Simulation summary

When S migration by the interstitial mechanism in Co (P63/mmc) (ferromagnetic) is calculated with PBEsol on rescaled RPBE geometries (remark: not checked against measurements), the classical (001) in-plane migration barrier (no ZPE) is 0.54 eV and the in-plane migration barrier in the (001) plane, ZPE-corrected with RPBE is 0.52 eV.

When B_i migration in orthorhombic NiSi (Pnma, no. 62) is calculated with r2SCAN+rVV10 on rescaled r2SCAN geometries (remark: not checked against measurements; one hop wasn't confirmed by a DFT saddle, so a barrier may be higher), the classical (001) in-plane migration barrier (no ZPE) is 1.10 eV and the diffusion barrier in the (001) plane with r2SCAN zero-point correction is 1.08 eV.

We ran PBEsol on rescaled r2SCAN geometries on F migration by the interstitial mechanism in HfB2 (P6/mmm) (remark: not checked against measurements) and found that its classical (001) in-plane migration barrier (no ZPE) is 1.38 eV and its diffusion barrier in the (001) plane with r2SCAN zero-point correction is 1.34 eV.

When Cl_i migration in tetragonal Si2W (I4/mmm, no. 139) is calculated with PBEsol on rescaled r2SCAN geometries (remark: not checked against measurements), the classical (001) in-plane migration barrier (no ZPE) is 1.74 eV and the diffusion barrier in the (001) plane with r2SCAN zero-point correction is 1.72 eV.